compound & space group & system & functional & remark & result \\
\hline
rhombohedral Al$_3$In$_2$P$_4$As & R3m & - & r2SCAN+rVV10 & - & mean atomic volume 22.8 Å3/atom \\
hexagonal Zn$_2$CuLi & P6$_3$/mmc & - & PET-MAD-S 1.6 (machine-learned potential) & - & bulk modulus K 62 GPa \\
monoclinic Ti$_2$ZrY$_3$N$_6$ & C2/m & - & HSE06 & - & formation enthalpy -1.75 eV/atom \\
BeZn2STe2 & P63mc & - & r2SCAN0 & - & calculated energy gap 2.45 eV \\
Ga3BP4 & Amm2 & - & PET-MAD-S 1.6 (machine-learned potential) & without LO-TO splitting & ω$_{max}$(Γ) 601 1/cm \\
orthorhombic Bi$_3$Sn$_2$Au$_6$Sb & Amm2 & - & r2SCAN & - & calculated energy gap 0.00 eV \\
hexagonal Hf$_2$CSb & P6$_3$/mmc & - & MS1 & - & density of states within about 0.2 eV of the Fermi energy 0.424 states/eV per atom \\
monoclinic ThSe$_2$Cl$_2$ & C2/m & +3% biaxial strain parallel to (001) & r2SCAN+D3(BJ) & - & calculated E$_g$ (direct) 1.353 eV \\